[rev-vdW-DF2] atomic Cl adsorbate on Al-terminated Al3Ta(110) with a preadsorbed Al density of 17.2 per nm², 1.4 nm² surface supercell: d_min(Cl–Al), adsorbate Cl to surface Al = 2.37 Å